First-principles data

Ni7PtAl4 intermetallic in Pm, no. 6 | vdW-DF2 (remark: doubtful: it includes the strain energy of another functional's geometry) | ΔH_mix relative to Ni2Al (Pnma) and Pt2Al (Pnma) 3.396 meV/atom
NiPt7Al4 intermetallic in Pm, no. 6 | vdW-DF2 (remark: doubtful: it includes the strain energy of another functional's geometry) | ΔH_mix relative to Ni2Al (Pnma) and Pt2Al (Pnma) -4.855 meV/atom